Simulation summary

Q: What does RPBE//rev-vdW-DF2 give for Al(CH2CHCH2)I2 adsorbed on Al-terminated Ni2Al3(10-11) (remark: the same calculation in rev-vdW-DF2 missed its lab check on binding energies)?
A: The harmonic free energy of adsorption at 10 Pa (200 °C) is -0.46 eV, the harmonic free energy of adsorption at 10 Pa (300 °C) is -0.14 eV and the harmonic free energy of adsorption at 10 Pa (400 °C) is 0.17 eV.

Q: What does RPBE//rev-vdW-DF2 give for Rh(100) with adsorbed CHCCHCHCCH (remark: the same calculation in rev-vdW-DF2 missed its lab check on binding energies)?
A: The harmonic free energy of adsorption at 10 Pa (200 °C) is -3.14 eV, the harmonic free energy of adsorption at 10 Pa (300 °C) is -2.80 eV and the harmonic free energy of adsorption at 10 Pa (400 °C) is -2.46 eV.

Task: estimate the rev-vdW-DF2 result for SiCl<sub>4</sub> adsorbed on Si-terminated ZrSi<sub>2</sub>(021) (axes c < a < b) (remark: this method missed its lab check on binding energies).
Answer: harmonic free energy of adsorption at 10 Pa (200 °C) 0.81 eV, harmonic free energy of adsorption at 10 Pa (300 °C) 1.04 eV and harmonic free energy of adsorption at 10 Pa (400 °C) 1.27 eV

Task: estimate the r2SCAN+rVV10//rev-vdW-DF2 result for Al(N(CH3)2)2Cp adsorbed on Al/Cu-terminated η2-CuAl(001) (axes b < c < a) (remark: the same calculation in rev-vdW-DF2 missed its lab check on binding energies; an adsorbate's ring lies on the surface, and has nearly left its metal).
Answer: harmonic free energy of adsorption at 10 Pa (200 °C) -1.58 eV, harmonic free energy of adsorption at 10 Pa (300 °C) -1.21 eV and harmonic free energy of adsorption at 10 Pa (400 °C) -0.85 eV

Task: estimate the r2SCAN+rVV10//rev-vdW-DF2 result for SiBr2 adsorbed on Si-terminated HfSi(210) (axes b < c < a) (remark: the same calculation in rev-vdW-DF2 missed its lab check on binding energies; some starts fell apart, so it may be short-lived).
Answer: harmonic free energy of adsorption at 10 Pa (200 °C) -1.77 eV, harmonic free energy of adsorption at 10 Pa (300 °C) -1.51 eV and harmonic free energy of adsorption at 10 Pa (400 °C) -1.25 eV

Task: estimate the RPBE//rev-vdW-DF2 result for MeCpH(ads) on Ir(100) (MeCpH: 1-methylcyclopentadiene) (remark: the same calculation in rev-vdW-DF2 missed its lab check on binding energies).
Answer: harmonic free energy of adsorption at 10 Pa (200 °C) 0.08 eV, harmonic free energy of adsorption at 10 Pa (300 °C) 0.39 eV and harmonic free energy of adsorption at 10 Pa (400 °C) 0.69 eV

Task: estimate the optB88-vdW//rev-vdW-DF2 result for Al(C2H5)2Cp adsorbed on Al/Ru-terminated RuAl(110) (remark: the same calculation in rev-vdW-DF2 missed its lab check on binding energies; an adsorbate's ring lies on the surface, and has nearly left its metal).
Answer: harmonic free energy of adsorption at 10 Pa (200 °C) -1.42 eV, harmonic free energy of adsorption at 10 Pa (300 °C) -1.08 eV and harmonic free energy of adsorption at 10 Pa (400 °C) -0.73 eV

Task: estimate the rev-vdW-DF2 result for SiF<sub>2</sub>I<sub>2</sub>/NiSi(010) (Ni/Si-terminated, axis convention b < a < c) (remark: this method missed its lab check on binding energies).
Answer: harmonic free energy of adsorption at 10 Pa (200 °C) 0.66 eV, harmonic free energy of adsorption at 10 Pa (300 °C) 0.91 eV and harmonic free energy of adsorption at 10 Pa (400 °C) 1.17 eV

Task: estimate the optB88-vdW//rev-vdW-DF2 result for SiF<sub>3</sub>CH<sub>3</sub> adsorbed on the Co/Si-terminated CoSi<sub>2</sub>(110) surface (remark: the same calculation in rev-vdW-DF2 missed its lab check on binding energies).
Answer: harmonic free energy of adsorption at 10 Pa (200 °C) 0.75 eV, harmonic free energy of adsorption at 10 Pa (300 °C) 0.97 eV and harmonic free energy of adsorption at 10 Pa (400 °C) 1.19 eV

Q: What does r2SCAN+rVV10//rev-vdW-DF2 give for Pt(111) with adsorbed CHCCHCHCHO (remark: the same calculation in rev-vdW-DF2 missed its lab check on binding energies)?
A: The harmonic free energy of adsorption at 10 Pa (200 °C) is -2.41 eV, the harmonic free energy of adsorption at 10 Pa (300 °C) is -2.08 eV and the harmonic free energy of adsorption at 10 Pa (400 °C) is -1.76 eV.

Task: estimate the rev-vdW-DF2 result for HMe-amd adsorbed on Al-terminated NiAl(100) (HMe-amd: N,N'-dimethylacetamidine) (remark: this method missed its lab check on binding energies).
Answer: harmonic free energy of adsorption at 10 Pa (200 °C) -1.60 eV, harmonic free energy of adsorption at 10 Pa (300 °C) -1.28 eV and harmonic free energy of adsorption at 10 Pa (400 °C) -0.95 eV

Task: estimate the r2SCAN+rVV10//rev-vdW-DF2 result for Co(0001) with adsorbed SiCl<sub>3</sub>CH<sub>3</sub> (remark: the same calculation in rev-vdW-DF2 missed its lab check on binding energies).
Answer: harmonic free energy of adsorption at 10 Pa (200 °C) 0.60 eV, harmonic free energy of adsorption at 10 Pa (300 °C) 0.84 eV and harmonic free energy of adsorption at 10 Pa (400 °C) 1.07 eV